Calculated properties

SrZn3S4 [No. 123] by PBEsol (remark: without LO-TO splitting) -> highest phonon wavenumber at q = 0 (without LO–TO splitting) 379 1/cm
M'-GdTaO4, sheared by +4.5% between the [010] and [100] axes by HSE06 (remark: without LO-TO splitting) -> highest phonon wavenumber at q = 0 (without LO–TO splitting) 822 1/cm
Ga4PAsSb2 [No. 25], ε_[010] = -1.5%, uniaxial by SevenNet-0+D3(BJ) (machine-learned potential) (remark: without LO-TO splitting) -> highest phonon wavenumber at q = 0 (without LO–TO splitting) 321 1/cm
TaCoRh [No. 12], under biaxial strain of -0.5% in the (001) plane by PBEsol (remark: without LO-TO splitting) -> highest phonon wavenumber at q = 0 (without LO–TO splitting) 259 1/cm
WPd2 [No. 71], under biaxial strain of +2% in the (001) plane by EAM (force field) (remark: without LO-TO splitting) -> highest phonon wavenumber at q = 0 (without LO–TO splitting) 173 1/cm
NaCa2TaO5 [No. 71] by r2SCAN (remark: without LO-TO splitting) -> highest phonon wavenumber at q = 0 (without LO–TO splitting) 756 1/cm
BaSrNiGa [No. 160], 2 GPa by HSE03 (remark: without LO-TO splitting) -> highest phonon wavenumber at q = 0 (without LO–TO splitting) 188 1/cm
SnSi2 [No. 141] by r2SCAN (remark: without LO-TO splitting) -> highest phonon wavenumber at q = 0 (without LO–TO splitting) 437 1/cm
Al4PAs2Sb [No. 121] by r2SCAN (remark: without LO-TO splitting) -> highest phonon wavenumber at q = 0 (without LO–TO splitting) 409 1/cm
AgAuSn [No. 216] by AM05 (remark: without LO-TO splitting) -> highest phonon wavenumber at q = 0 (without LO–TO splitting) 153 1/cm
SnZr2S2Se4 [C2] by rVV10 (remark: without LO-TO splitting) -> highest phonon wavenumber at q = 0 (without LO–TO splitting) 282 1/cm
AuPbBi [No. 216] by PBEsol (remark: without LO-TO splitting) -> highest phonon wavenumber at q = 0 (without LO–TO splitting) 87 1/cm